scheelite-type WPbO₄ by PET-OMAD-S (machine-learned potential) => bulk modulus B 70 GPa [lab value: bulk modulus 67 GPa]
Mg₂GeO₄ in Fd3̄m by PBEsol => theoretical minimum direct energy gap 3.232 eV [lab value: Mg2GeO4 (spinel, Fd-3m): optical gap 5.1 eV (film, spectroscopic ellipsometry)]